Calculated properties

## a 2-atom Rh cluster on monolayer MoS2, lowest form found, unreacted with the surface
rev-vdW-DF2 results
remark: the same calculation in r2SCAN+rVV10 missed its lab check
energy gain per atom on clustering of isolated adatoms (positive if clustering is favourable): 0.35 eV
detachment energy of one atom to an isolated adatom: 0.71 eV
excess energy per atom relative to the bulk metal: 2.48 eV
Eb/n relative to isolated gas-phase atoms (positive = bound): 3.63 eV

## Ru3/Ti(0001), lowest form found, unreacted with the surface
RPBE results
remark: the same calculation in r2SCAN+rVV10 missed its lab check; the slab's magnetism may be an artefact
energy gain per atom on clustering of isolated adatoms (positive if clustering is favourable): -0.06 eV
detachment energy of one atom to an isolated adatom: -0.05 eV
excess energy per atom relative to the bulk metal: -0.33 eV
Eb/n relative to isolated gas-phase atoms (positive = bound): 6.31 eV

## a 5-atom W cluster on α-cristobalite SiO2(101) with 4.9 NH2 per nm², lowest form found, unreacted with the surface
PBEsol results
remark: the same calculation in r2SCAN+rVV10 missed its lab check; may include a change of the surface itself; rests on an intact structure that is metastable against reacting with the surface; the surface is metastable, as it has a lower form
energy gain per atom on clustering of isolated adatoms (positive if clustering is favourable): 4.18 eV
detachment energy of one atom to an isolated adatom: 5.45 eV
excess energy per atom relative to the bulk metal: 3.70 eV
Eb/n relative to isolated gas-phase atoms (positive = bound): 5.45 eV
dissociation energy into adsorbed 3-atom and 2-atom clusters: 6.13 eV

## 4-atom iridium nucleus on clean TiN(111) (Ti-terminated), lowest form found, unreacted with the surface
RPBE results
remark: the same calculation in r2SCAN+rVV10 missed its lab check; a larger cell may hold a lower, longer shape; the slab's magnetism may be an artefact
energy gain per atom on clustering of isolated adatoms (positive if clustering is favourable): 0.01 eV
detachment energy of one atom to an isolated adatom: 0.06 eV
excess energy per atom relative to the bulk metal: -0.71 eV
Eb/n relative to isolated gas-phase atoms (positive = bound): 7.24 eV
dissociation energy into adsorbed 2-atom and 2-atom clusters: 0.27 eV